Calculated properties

With HSE06-D3(BJ)//r2SCAN+rVV10 with a CCSD(T) cluster correction, we obtain for the reaction O-H* + VCl4 → O-VCl3* + HCl (first ligand exchange) on α-cristobalite SiO<sub>2</sub>(101) with 4.9 Q3 silanols (single Si-OH) per nm² (1.63 nm² slab cell) (remark: r2SCAN+rVV10 missed its lab check on barriers) an activation barrier (from the adsorbed state) of 0.73 eV, a reverse barrier (from the adsorbed products) of 0.49 eV and an overall barrier (largest rise from any state to a later one, desorption included) of 0.73 eV.